formula; case; method; remark; result
reaction Co(tmeda)Cl* → CoCl* + tmeda* on Al/Co-terminated CoAl(110); tmeda: tetramethylethylenediamine; rev-vdW-DF2; "this method puts whole depositions too far uphill; the program warned about an electronic state"; energy change of the surface reaction, each species adsorbed on its own 0.16 eV
the reaction CH3N(C)CH3* → CH3N(C)CH2* + H* on Ru(0001); -; rev-vdW-DF2; not checked against measurements; energy change of the surface reaction, each species adsorbed on its own -0.02 eV
Si0.5Ge0.5(100)-(2×1), with one F on each dimer atom; etch step F2(g) → F (on a further Ge) + F (on the site's own Ge), with none of the surface's bonds parted (the first reaction of F2 near the Ge-Si dimer bond of (*Ge)2(*SiF)GeF), 1.22 nm² cell; r2SCAN+rVV10; "not checked against measurements; a structure isn't fully relaxed; its electronic state is in doubt; one random arrangement of the alloy"; reaction energy ΔEr from the isolated reactants to the product -4.27 eV
clean (110) facet of W; "reaction Ru(dmpd)2 → C14H21Ru* + H* (by C-H scission; Ru(dmpd)2 = bis(2,4-dimethylpentadienyl)ruthenium), 1.13 nm² cell"; RPBE//r2SCAN+rVV10; not checked against measurements; ΔE, separated reactants → adsorbed products, annealed surface -1.73 eV
a-Si3N4 with an areal density of 4.3 per nm² for NH2 and 4.3 per nm² for NH; "reaction [C2H3O2]* + WF6 → F* + [C2H3O2]WF5 at a full inhibitor layer of acetic acid (bound by AcOH + NH2* → C2H3O2* + NH3; 4.3 per nm²), less one molecule per cell,, 1.16 nm² cell"; optB88-vdW//r2SCAN+rVV10; "not checked against measurements; its edge-sharing tetrahedra may be unusually reactive; one patch of a glass that a learned potential made; the by-product is still bonded; the slab has a lower form"; energy of the byproduct-bound intermediate relative to the separated reactants -0.90 eV
ALD surface step N2H4* + Cl* → NH2NH* + HCl* on Rh(111) with 6.0 nm⁻² of preadsorbed Cl; 1.01 nm² cell; RPBE//rev-vdW-DF2; not checked against measurements; energy change of the surface reaction, each species adsorbed on its own 0.79 eV
cyclo[C(CHCH3)CHCHCHCH]* + * → cyclo[C(CHCH2)CHCHCHCH]* + H* over Mo(110); -; rev-vdW-DF2; not checked against measurements; energy change of the surface reaction, each species adsorbed on its own -0.79 eV
the reaction CH2CHCH2O* → CH2CHCH2* + O* on Cu(111); -; optB88-vdW//rev-vdW-DF2; not checked against measurements; energy change of the surface reaction, each species adsorbed on its own 0.24 eV
transfer of one nitrogen atom from adsorbed HCN to the Mo/N-terminated β-Mo2N(001) surface to leave adsorbed CH; -; RPBE//rev-vdW-DF2; not checked against measurements; energy change of the surface reaction, each species adsorbed on its own -0.91 eV
amorphous Al2O3 with 7.2 OH per nm²; reaction SiH3(nBu) → SiH2(nBu)* + H* (SiH3(nBu) = butylsilane), 1.11 nm² cell; r2SCAN+rVV10; "not checked against measurements; one patch of a glass that a learned potential made; the product is barely a minimum; the slab has a lower form"; reaction energy to the adsorbed products, relative to the separated reactants 0.16 eV
Al(CH3CH(CH3)O)(C2H5)* → Al(CH3CH(CH3)O)* + C2H5* on the Al-terminated Al3Ti(110) surface; -; optB88-vdW//rev-vdW-DF2; this method puts whole depositions too far uphill; energy change of the surface reaction, each species adsorbed on its own 0.98 eV
AlH2Cl(a) → AlH2(a) + Cl(a) on the Al-terminated (100) face of RuAl; -; RPBE//rev-vdW-DF2; this method puts whole depositions too far uphill; energy change of the surface reaction, each species adsorbed on its own 0.15 eV
reaction Me-amd* → CH3NC(CH2)NCH3* + H* on Si-terminated MnP-type RhSi(011) (axes b < a < c); Me-amd: N,N'-dimethylacetamidinate; rev-vdW-DF2; not checked against measurements; energy change of the surface reaction, each species adsorbed on its own 0.67 eV
H transfer from adsorbed HCO to the Mo/Si-terminated tetragonal MoSi2(110) surface to give CO* and H*; -; optB88-vdW//rev-vdW-DF2; not checked against measurements; energy change of the surface reaction, each species adsorbed on its own -0.19 eV
dimer-reconstructed Si(100)-(2×1) surface with each dimer atom capped by one H; "etch step (*Si)SiF3 → *SiF + SiF2(g) (SiF2 leaving; once the site has reacted with 2 HF), 1.18 nm² cell"; r2SCAN+rVV10; this method missed its lab check on desorption; "ΔE_rxn (to separated products) 2.27 eV; desorption energy of the product molecule 0.37 eV"
amorphous Ta2O5 with 4.7 OH per nm²; reaction O-H* + Ru(dmpd)2 → O-Ru(dmpd)* + Hdmpd (Ru(dmpd)2 = bis(2,4-dimethylpentadienyl)ruthenium), 1.27 nm² cell; ωB97M-V//r2SCAN+rVV10; "not checked against measurements; one patch of a glass that a learned potential made; the slab has a lower form"; reaction energy from the separated reactants to the separated products 0.03 eV
amorphous HfO2 with 6.7 OH per 100 Å² of surface; "reaction O-H* + Hf(NEtMe)4 → O-Hf(NEtMe)3* + HNEtMe (Hf(NEtMe)4 = tetrakis(ethylmethylamido)hafnium) at a full inhibitor layer of aniline (bound by aniline + OH* → C6H6N* + H2O; 4.2 per nm²), less one molecule per cell,, 1.19 nm² cell"; ωB97M-V//r2SCAN+rVV10; "not checked against measurements; a surface atom is drawn up, over an unknown barrier; one patch of a glass that a learned potential made"; "reaction energy to the adsorbed products, relative to the separated reactants -0.77 eV; reaction energy from the separated reactants to the separated products 0.46 eV"
Co(0001) + 1.2 Cl nm⁻² (terrace); etch step *Co + *Cl → CoCl(g) (the Co is an adatom, and takes Cl from the terrace), 0.84 nm² cell; RPBE//r2SCAN+rVV10; "not checked against measurements; the open-shell product is less sure"; "ΔE_rxn (to separated products) 2.81 eV; desorption energy of the product molecule 2.66 eV"
reaction H2* + F* → HF* + H* on Ir(211); -; r2SCAN+rVV10//rev-vdW-DF2; not checked against measurements; energy change of the surface reaction, each species adsorbed on its own -0.71 eV
dissociation of Ni(acac)2* into Ni(acac)* and acac* on the Ni(111) surface; acac: acetylacetonate; optB88-vdW//rev-vdW-DF2; this method puts whole depositions too far uphill; energy change of the surface reaction, each species adsorbed on its own 0.26 eV
otherwise H-terminated 4H-SiC(0001) with bilayer steps; "reaction H2O(g) → OH* + H* (dissociative adsorption; OH goes to the Si atom and H to the C atom) at an atom of a step's edge and the lower terrace's nearest (bare C and bare Si), 2.62 nm² cell"; r2SCAN+rVV10; not checked against measurements; overall reaction energy, from the separated reactants to the product -4.67 eV
amorphous SiO2 with 4.1 OH per nm²; "reaction O-H* + Hf(OiPr)4 → O-Hf(OiPr)3* + iPrOH (Hf(OiPr)4 = tetraisopropoxohafnium) at a full inhibitor layer of acetic acid (bound by AcOH + OH* → C2H3O2* + H2O; 3.4 per nm²), 1.45 nm² cell"; rev-vdW-DF2//r2SCAN+rVV10; "not checked against measurements; one patch of a glass that a learned potential made; the separated products may be too high; the slab has a lower form"; reaction energy from the separated reactants to the separated products -0.50 eV
reaction Al(Me-amd)* → Al* + Me-amd* on Al-terminated θ-CuAl2(001); Me-amd: N,N'-dimethylacetamidinate; r2SCAN+rVV10//rev-vdW-DF2; this method puts whole depositions too far uphill; energy change of the surface reaction, each species adsorbed on its own -0.28 eV
Ti(CH3C(CH2)CH3)Br3* → TiBr3* + CH3C(CH2)CH3* on the Al-terminated γ-TiAl(110) surface; -; r2SCAN+rVV10//rev-vdW-DF2; "this method puts whole depositions too far uphill; the energy of spin polarization is rev-vdW-DF2's; the slab's lower magnetic state isn't used"; energy change of the surface reaction, each species adsorbed on its own -0.08 eV